Formula	Symmetry	Case	Method	Remark	Defect formation energy [eV]
Ni₇Zr₄Ge₆	Im3̄m	neutral Zr on the Ni site (Zr_Ni) (4-fold site), 34-atom host supercell, chemical potentials taken from the elemental phases	PBEsol	-	2.12
Cd3Hg2Te5	Cm	neutral Cd vacancy (site 2 of 3), 30-atom cell, from the pure elements	SOGGA	doubtful: it includes the strain energy of another functional's geometry	2.37
InMn₂CuSe₄	I4̄2m	neutral O at an interstitial site (Oᵢ), 32-atom host supercell, chemical potentials taken from the elemental phases	PBEsol	-	-0.01
La₆GeBi₂Te₃	C2/m	neutral interstitial Bi (Biᵢ), 36-atom host supercell, chemical potentials taken from the elemental phases	MACE-MPA-0 (machine-learned potential)	-	1.62
Al₅CuRh₆	C2/m	neutral Rh on the Al site (Rh_Al) (site 1 of 3), 36-atom host supercell, chemical potentials taken from the elemental phases	PBEsol	-	3.27
YSc5AlN7	Cm	neutral Sc vacancy (site 4 of 5), 42-atom cell, from the pure elements	AM05	doubtful: it includes the strain energy of another functional's geometry	9.25
CuCoCr4S8	F-43m	neutral S vacancy (next to 1 Co and 3 Cr), 28-atom cell, from the pure elements	HSE06	doubtful: it includes the strain energy of another functional's geometry	1.82
ZrSc₅P₆	C2/m	neutral Zr on the Sc site (Zr_Sc) (site 2 of 3), 36-atom host supercell, chemical potentials taken from the elemental phases	r2SCAN+SOC	doubtful: it includes the strain energy of another functional's geometry	0.25
AlAg₂	P6̄2m	neutral Al on the Ag site (Al_Ag) (12-fold site), in the aluminum-rich limit, using a cell of 27 atoms	r²SCAN	-	0.48
AlSc₄Y₂N₇	R3̄m	neutral N monovacancy (V_N) (site 2 of 4), 42-atom host supercell, chemical potentials taken from the elemental phases	PET-OMAD-S (machine-learned potential)	-	3.48
Pd₆La₂B	P3̄m1	neutral interstitial B (Bᵢ), 27-atom host supercell, chemical potentials taken from the elemental phases	vdW-DF-cx	doubtful: it includes the strain energy of another functional's geometry	1.01
ordered Sn₀.₃₇₅Ge₀.₆₂₅	Pmm2	neutral Ge monovacancy (V_Ge) (site 1 of 3), in the tin-rich limit, using a cell of 32 atoms	PBEsol	-	1.68